Computed values

r2SCAN ΔSCF on r2SCAN+rVV10 geometries run on HfO2(001) (monoclinic, hydroxylated, bridging OH at 7.6 nm⁻²), C atom (in C5H7O2; bonded to O and 2 C; one of 2 alike) of reacted acetylacetone (enol) (split into C5H7O2 (on Hf) and H (on O)), adsorption density 0.95 nm⁻² (remark: not checked against measurements; other products may be lower) finished: core-level C 1s binding-energy shift relative to C bonded to O and 2 C in gaseous Hacac, C-O 1.25 Å, C-C 1.43 to 1.50 Å = -1.00 eV, initial-state part of the C 1s shift (relative to C bonded to O and 2 C in gaseous Hacac, C-O 1.25 Å, C-C 1.43 to 1.50 Å) = 0.20 eV, final-state (screening) part of the C 1s shift (relative to C bonded to O and 2 C in gaseous Hacac, C-O 1.25 Å, C-C 1.43 to 1.50 Å) = -1.20 eV
r2SCAN ΔSCF run on 4H-SiC [P63mc], O on C's site next to Ti on Si's site, 4H polytype, charge 0, on the C site with 4 Si at 1.88 to 1.90 Å and the Si site with 4 C at 1.88 to 1.89 Å, atom: C with 3 Si at 1.86 to 1.88 Å and 1 Ti at 2.00 Å, 2.0 Å from the defect (remark: such values missed their lab check; the ground state's spin is unsure) finished: C 1s core-level shift relative to the same site in the perfect crystal = -0.48 eV, C 1s BE shift referenced to the mean over C sites in the pristine host = -0.50 eV, initial-state term of ΔEB(C 1s) (defective minus perfect crystal, same site) = -0.29 eV, screening contribution to the C 1s binding-energy shift with respect to the corresponding site in the pristine crystal = -0.19 eV
RPBE ΔSCF on r2SCAN+rVV10 geometries run on clean C54-TiSi2(001), C atom (bonded to N and 3 C; one of 2 alike) of intact adsorbed SiH2(NHtBu)2, adsorption density 0.64 nm⁻² (remark: not checked against measurements; the thin slab distorts; the surface is metastable, as it has a lower form; at best metastable, as a reacted form is lower; the hole is probably overscreened in this small cell) finished: core-level C 1s binding-energy shift (relative to C bonded to N and 3 C in gaseous SiH2(NHtBu)2, after adding the adsorbate-free surface's work function) = -0.83 eV
PBEsol ΔSCF on r2SCAN+rVV10 geometries run on clean Ru(0001), C atom (bonded to 2 H, N and C; one of 8 alike) of intact adsorbed Hf(NEt2)4, adsorption density 0.63 nm⁻² (remark: not checked against measurements) finished: core-level C 1s binding-energy shift (relative to C bonded to 2 H, N and C in gaseous Hf(NEt2)4, a mean over 8 such atoms, after adding the adsorbate-free surface's work function) = -0.02 eV
HSE06 ΔSCF on r2SCAN+rVV10 geometries run on amorphous SiO2 surface at a coverage of 4.1 OH per nm², C atom (bonded to H, O and 2 C; one of 4 alike) of intact adsorbed Hf(OiPr)4, adsorption density 0.34 nm⁻² (remark: not checked against measurements; one small patch, and a learned potential made the glass; the surface is metastable, as it has a lower form; at best metastable, as a reacted form is lower) finished: core-level C 1s binding-energy shift (relative to C bonded to H, O and 2 C in gaseous Hf(OiPr)4) = -0.24 eV
RPBE ΔSCF on r2SCAN+rVV10 geometries run on clean Cu(111), C atom (bonded to 2 H and 2 C) of intact adsorbed (3-dimethylaminopropyl)dimethylindium, adsorption density 1.14 nm⁻² (remark: not checked against measurements; partly dissociated, with a bond stretched by over 18%; at best metastable, as a reacted form is lower) finished: core-level C 1s binding-energy shift (relative to C bonded to 2 H and 2 C in gaseous InMe2(dmp), after adding the adsorbate-free surface's work function) = -1.42 eV
PBEsol ΔSCF on r2SCAN+rVV10 geometries run on hydroxylated monoclinic ZrO2(-111), with 4.5 bridging OH per nm², C atom (bonded to 3 H and S) of intact adsorbed MeSH, coverage 0.75 per nm² (remark: not checked against measurements; at best metastable, as a reacted form is lower) finished: core-level C 1s binding-energy shift (relative to C bonded to 3 H and S in gaseous MeSH) = -1.15 eV
HSE06 ΔSCF on r2SCAN+rVV10 geometries run on amorphous InGaZnO4 surface at a coverage of 6.9 OH per nm², C atom (in C4H12N2Zr; bonded to 3 H and N; one of 4 alike) of the adsorbed product of the step O-H* + O-Zr(NMe2)3* → (O)2Zr(NMe2)2* + HNMe2 (earlier: Zr(NMe2)4 binds at O-H and loses NMe2 as HNMe2), adsorption density 0.86 nm⁻² (remark: not checked against measurements; one small patch, and a learned potential made the glass; the surface is metastable, as it has a lower form; the product may have lower forms) finished: ΔBE C 1s vs. isolated Zr(NMe2)4 molecule (C bonded to 3 H and N, 8-atom average) = -0.79 eV